First-principles data

molybdenite (molybdenum disulfide) (P6<sub>3</sub>/mmc), complex formed by a N-for-S substitution and an O-for-S substitution, 2H polytype, at the measured lattice, charge -1, atom: Mo with 1 N at 2.02 Å, 1 O at 2.08 Å and 4 S at 2.41 to 2.42 Å, 2.0 Å from the defect
functional: r²SCAN ΔSCF
remark: such values missed their lab check, which had only other elements
core-level Mo 3d binding-energy shift (relative to the perfect crystal): -0.20 eV
initial-state part of the Mo 3d shift (relative to the perfect crystal): -0.24 eV
final-state (screening) part of the Mo 3d shift (relative to the perfect crystal): 0.04 eV